Calculated properties

crystal  symmetry  functional  electron effective mass m* [m0]
Ag$_{3}$KSe$_{2}$  C2/m  r²SCAN+rVV10  0.16
Mg$_{4}$CaSb$_{2}$Te$_{2}$  R$\bar{3}$m  DFT-r2SCAN  0.39
SnHfS$_{3}$  R$\bar{3}$  r²SCAN+rVV10  0.61
SnMg$_{2}$PbO$_{6}$  R3  DFT-r2SCAN  0.33
defect chalcopyrite Ga$_{2}$HgS$_{4}$  -  DFT-r2SCAN  0.23
Sr2PbSe3  P-3m1  r²SCAN+rVV10  0.31
CuSi$_{2}$P$_{3}$  Cc  DFT-r2SCAN  0.37
Ag$_{2}$BaGeSe$_{4}$  I222  r²SCAN+rVV10  0.44
Rb$_{2}$P$_{3}$  Fmmm  DFT-r2SCAN  0.65
La2ZnO4  I4/mmm  DFT-r2SCAN  0.36
Rb2TeI6  Fm-3m  r²SCAN+rVV10  0.27
MnMgSeS  Pmm2  DFT-r2SCAN  0.79